compound	system	functional	remark	result
amorphous InGaZnO_x (In/Ga/Zn molar ratio 1/1/4)	O atom (bonded to 2 In and 2 Zn at 2.04 to 2.22 Å), defect-free, quenched sample 5	LAK on r2SCAN geometries	such values missed their lab check; a learned potential made the glass	¹⁷O quadrupole coupling C_Q (eQV_zz/h) -2.54 MHz
amorphous Ga-Zn oxide (Ga:Zn = 5:1)	O atom (bonded to 2 Ga and 2 Zn at 1.88 to 2.09 Å), defect-free, quenched sample 3	r2SCAN with semicore states	such values missed their lab check; a learned potential made the glass	¹⁷O quadrupole coupling C_Q (eQV_zz/h) 2.01 MHz
amorphous InGaZnO4 quenched at 3 K/ps	O atom (bonded to 2 Ga and 1 Zn at 1.86 to 1.96 Å), defect-free, quenched sample 6	r2SCAN with semicore states	such values missed their lab check; a learned potential made the glass	¹⁷O quadrupole coupling C_Q (eQV_zz/h) 5.77 MHz
amorphous In-Ga oxide (In:Ga = 1:2)	O atom (bonded to 3 Ga; 3.55 Å from the defect) at an O vacancy holding one H (charge +1; as H on metal; the missing O was bonded to 1 In and 2 Ga; nearest metals Ga at 1.9 Å, In at 2.2 Å, Ga at 2.3 Å, Ga at 3.1 Å and Ga at 3.7 Å)	r²SCAN	such values missed their lab check; a learned potential made the glass	¹⁷O quadrupole coupling C_Q (eQV_zz/h) 4.13 MHz; EFG tensor asymmetry 0.76
amorphous ternary oxide containing indium and gallium in a mole ratio of 3 to 1	O atom (bonded to 4 In; 3.80 Å from the defect) at interstitial H (charge +1; as a hydroxyl; nearest metals In at 2.4 Å, In at 2.6 Å, In at 2.6 Å, In at 2.8 Å and In at 2.9 Å)	r²SCAN	such values missed their lab check; a learned potential made the glass	¹⁷O quadrupole coupling C_Q (eQV_zz/h) 1.70 MHz; EFG tensor asymmetry 0.89
amorphous ternary oxide containing indium and zinc in a mole ratio of 2 to 1	O atom (bonded to 1 In and 2 Zn at 1.91 to 2.14 Å), defect-free, quenched sample 3	r2SCAN with semicore states	such values missed their lab check; a learned potential made the glass	¹⁷O quadrupole coupling C_Q (eQV_zz/h) 2.41 MHz
amorphous ternary oxide containing indium and gallium in a mole ratio of 2 to 1	O atom (bonded to 3 In and 1 Ga; 3.12 Å from the defect) at an O vacancy (charge 0; the missing O was bonded to 2 In and 1 Ga; nearest metals Ga at 1.6 Å, In at 2.0 Å, In at 2.6 Å, In at 3.1 Å and In at 3.4 Å)	r²SCAN	such values missed their lab check; a learned potential made the glass	¹⁷O quadrupole coupling C_Q (eQV_zz/h) 3.01 MHz; EFG tensor asymmetry 0.74
amorphous InGaZnO_x (In/Ga/Zn molar ratio 2/3/1)	O atom (bonded to 1 In and 2 Ga; 3.36 Å from the defect) at interstitial H (charge +1; as a hydroxyl; nearest metals Zn at 2.3 Å, Ga at 2.6 Å, In at 2.6 Å, In at 2.7 Å and Ga at 2.9 Å)	HSE06 on r2SCAN geometries	such values missed their lab check; a learned potential made the glass	¹⁷O quadrupole coupling C_Q (eQV_zz/h) 5.05 MHz